Computed values

crystal & system & theory & remark & Fermi contact term for ¹¹⁵In [MHz] & principal ¹¹⁵In hyperfine coupling constant of least magnitude [MHz] & ¹¹⁵In hyperfine coupling tensor principal component (intermediate in magnitude) [MHz] & ¹¹⁵In hyperfine interaction along the principal axis of strongest coupling [MHz] \\
\hline
InGaZnO$_4$ in a low-density amorphous state at 5.53 g/cm³ & In atom (neighbours O at 2.02, 2.07, 2.08 and 2.10 Å; nearest metal Zn at 3.20 Å; 4.49 Å from the defect) at an O vacancy holding one H (charge 0; as H on metal; the missing O was bonded to 1 In and 2 Zn; nearest metals Zn at 1.3 Å, Zn at 2.1 Å, In at 2.1 Å, Ga at 3.1 Å and Zn at 3.7 Å) & HSE06 on r²SCAN geometries & not checked against measurements; a learned potential made the glass; it may ionize in a larger cell; this method's Ga and In couplings were 30 to 70% too small in two measured radicals; the isotropic part lacks core polarization; this form is never the stable one in HSE06 & 126 & 124 & 124 & 129 \\